DFT results

r²SCAN predicts that BaSrGdSbO6 (space group P-1) has a conduction-band density-of-states effective mass of 0.44 m0, an effective DOS Nc (T = 300 K) of 7.2e+18 cm⁻³, a splitting between the lowest CB and the next like-spin CB of 0.13 eV, an absolute energy difference between the majority- and minority-spin conduction band edges of 0.01 eV, a hole effective mass mp* of 2.0 m0 and a hole density-of-states effective mass of 2.8 m0.
r2SCAN+rVV10 predicts that CsPbPuCl6 (space group P1) has a conduction-band density-of-states effective mass of 18 m0, an effective DOS Nc (T = 300 K) of 1.9e+21 cm⁻³, a splitting between the lowest CB and the next like-spin CB of 0.05 eV, an absolute energy difference between the majority- and minority-spin conduction band edges of 1.42 eV, a hole density-of-states effective mass of 23 m0 and a Nv at 300 K of 2.8e+21 cm⁻³.
r2SCAN+U gives fenaksite (KNaFeSi4O10) a conduction-band density-of-states effective mass of 0.41 m0, an effective DOS Nc (T = 300 K) of 6.6e+18 cm⁻³, a splitting between the lowest CB and the next like-spin CB of 0.83 eV, an absolute energy difference between the majority- and minority-spin conduction band edges of 0.03 eV, a hole density-of-states effective mass of 18 m0 and a Nv at 300 K of 1.9e+21 cm⁻³.
r²SCAN predicts that ternary skutterudite Ge3Ir2S3 has a conduction-band density-of-states effective mass of 4.3 m0, an effective DOS Nc (T = 300 K) of 2.2e+20 cm⁻³, an energy separation between the two lowest conduction bands of 0.00 eV, a hole effective mass mp* of 0.22 m0, a hole density-of-states effective mass of 0.21 m0 and a Nv at 300 K of 2.4e+18 cm⁻³.
r2SCAN+U gives hexagonal Ce2O3 a conduction-band density-of-states effective mass of 6.2 m0, an effective DOS Nc (T = 300 K) of 3.9e+20 cm⁻³, a splitting between the lowest CB and the next like-spin CB of 0.48 eV, a hole effective mass mp* of 43 m0, a hole density-of-states effective mass of 38 m0 and a Nv at 300 K of 5.8e+21 cm⁻³.
r²SCAN gives Ag3VCl2F6 (space group C2/m) a conduction-band density-of-states effective mass of 18 m0, an effective DOS Nc (T = 300 K) of 1.9e+21 cm⁻³, an energy separation between the two lowest conduction bands of 0.00 eV, a hole effective mass mp* of 1.2 m0, a hole density-of-states effective mass of 1.2 m0 and a Nv at 300 K of 3.3e+19 cm⁻³.
r²SCAN gives TlVPS5 (space group C2/m) a conduction-band density-of-states effective mass of 7.3 m0, an effective DOS Nc (T = 300 K) of 5e+20 cm⁻³, a splitting between the lowest CB and the next like-spin CB of 0.22 eV, an absolute energy difference between the majority- and minority-spin conduction band edges of 0.72 eV, a hole effective mass mp* of 2.3 m0 and a hole density-of-states effective mass of 2.0 m0.
r²SCAN predicts that CaAg2GeF8 (space group P2/m) has a conduction-band density-of-states effective mass of 0.58 m0, an effective DOS Nc (T = 300 K) of 1.1e+19 cm⁻³, an energy separation between the two lowest conduction bands of 3.25 eV, a hole effective mass mp* of 13 m0, a hole density-of-states effective mass of 17 m0 and a Nv at 300 K of 1.8e+21 cm⁻³.
r²SCAN gives Ba3LaNb3O12 (space group R3m) a conduction-band density-of-states effective mass of 3.9 m0, an effective DOS Nc (T = 300 K) of 1.9e+20 cm⁻³, an energy separation between the two lowest conduction bands of 0.00 eV, a hole effective mass mp* of 4.3 m0, a hole density-of-states effective mass of 9.0 m0 and a Nv at 300 K of 6.7e+20 cm⁻³.
r2SCAN+U predicts that MgMn3O7 (space group R-3) has a conduction-band density-of-states effective mass of 3.4 m0, an effective DOS Nc (T = 300 K) of 1.6e+20 cm⁻³, a splitting between the lowest CB and the next like-spin CB of 0.03 eV, an absolute energy difference between the majority- and minority-spin conduction band edges of 0.50 eV, a hole effective mass mp* of 5.9 m0 and a hole density-of-states effective mass of 6.1 m0.
r2SCAN+U predicts that Co2MnFe3(PO4)6 (space group R3) has a conduction-band density-of-states effective mass of 9.5 m0, an effective DOS Nc (T = 300 K) of 7.3e+20 cm⁻³, a splitting between the lowest CB and the next like-spin CB of 0.05 eV, an absolute energy difference between the majority- and minority-spin conduction band edges of 1.21 eV, a hole effective mass mp* of 6.8 m0 and a hole density-of-states effective mass of 5.2 m0.
r²SCAN predicts that perite (PbBiO2Cl) has a conduction-band density-of-states effective mass of 0.37 m0, an effective DOS Nc (T = 300 K) of 5.6e+18 cm⁻³, an energy separation between the two lowest conduction bands of 0.73 eV, a hole effective mass mp* of 2.0 m0, a hole density-of-states effective mass of 8.3 m0 and a Nv at 300 K of 6e+20 cm⁻³.
r2SCAN+rVV10 gives CaYCuTe2Se (space group Cmcm) a conduction-band density-of-states effective mass of 0.68 m0, an effective DOS Nc (T = 300 K) of 1.4e+19 cm⁻³, an energy separation between the two lowest conduction bands of 0.33 eV, a hole effective mass mp* of 0.56 m0, a hole density-of-states effective mass of 0.57 m0 and a Nv at 300 K of 1.1e+19 cm⁻³.
r²SCAN gives In5GaS7 (space group P2_1/m) a conduction-band density-of-states effective mass of 0.39 m0, an effective DOS Nc (T = 300 K) of 6.2e+18 cm⁻³, an energy separation between the two lowest conduction bands of 0.36 eV, a hole effective mass mp* of 0.55 m0, a hole density-of-states effective mass of 0.58 m0 and a Nv at 300 K of 1.1e+19 cm⁻³.
r2SCAN+rVV10 predicts that C12H21NO4 (space group P1) has a conduction-band density-of-states effective mass of 13 m0, an effective DOS Nc (T = 300 K) of 1.2e+21 cm⁻³, an energy separation between the two lowest conduction bands of 0.14 eV, a hole effective mass mp* of 26 m0, a hole density-of-states effective mass of 10 m0 and a Nv at 300 K of 8.5e+20 cm⁻³.
r2SCAN+U+rVV10 gives TlCu2MoCl8 (space group P-1) a conduction-band density-of-states effective mass of 12 m0, an effective DOS Nc (T = 300 K) of 1.1e+21 cm⁻³, a splitting between the lowest CB and the next like-spin CB of 0.01 eV, a hole effective mass mp* of 6.9 m0, a hole density-of-states effective mass of 6.1 m0 and a Nv at 300 K of 3.8e+20 cm⁻³.